Within r2SCAN meta-GGA, 119Sn Mössbauer spectroscopy of Nb$_4$VSn$_2$ (R$\bar{3}$m) is found to have an isomer shift against CaSnO3 or SnO2 (Sn) of 1.53 mm/s, a quadrupole splitting (Sn) of -0.23 mm/s, a field gradient Vzz (Sn) of 2.75 ×10²¹ V/m² and a field gradient's asymmetry (Sn) of 0.00.